First-principles data

r2SCAN predicts that a mercury-on-gallium substitution in Cr3Ga (space group Pm-3n, No. 223) (dopant: Hg, 25%) has a density of states within about 0.4 eV of the Fermi level of 0.677 states/eV per atom. rSCAN predicts that a lead-on-platinum substitution in PtNiCuAl3 (space group R3m, No. 160) (dopant: Pb, 25%) has a density of states within about 0.4 eV of the Fermi level of 0.450 states/eV per atom. rSCAN gives WTiC2 (space group P-6m2, No. 187) a density of states within about 0.4 eV of the Fermi level of 0.377 states/eV per atom. r2SCAN predicts that Ta6Fe7 mu phase has a density of states within about 0.4 eV of the Fermi level of 0.840 states/eV per atom, a spin polarisation near the Fermi level of 12.22 % and a largest spin moment on one atom of 2.581 μB. PBEsol gives a substitutional titanium dopant (11-fold site) in ω-Zr (dopant: Ti, 11.1%) a density of states within about 0.4 eV of the Fermi level of 1.088 states/eV per atom. revTPSS gives an aluminum-on-iridium substitution in pyrite-type IrO2 (dopant: Al, 12.5%) a density of states within about 0.4 eV of the Fermi level of 0.563 states/eV per atom. r2SCAN+D3(BJ) gives a neutral tellurium vacancy (next to 2 Sn and 1 Zr) in a sheet of ZrSnTe4 (36-atom supercell) a density of states within about 0.4 eV of the Fermi level of 0.317 states/eV per atom. PBEsol predicts that a neutral Th interstitial in NaTh3 (space group Pm-3m) (32-atom cell) has a density of states within about 0.4 eV of the Fermi level of 1.420 states/eV per atom.